Simulation summary

hexagonal AuIn3Rh2Y3 (space group P-62m, No. 189) by r2SCAN+SOC -> density of states within about 0.4 eV of the Fermi level 0.590 states/eV per atom
tetragonal BiGa3 (space group P4mm, No. 99), antimony-on-bismuth substitution, substituted fraction x = 1/8 by DFT-PBEsol -> density of states within about 0.4 eV of the Fermi level 0.449 states/eV per atom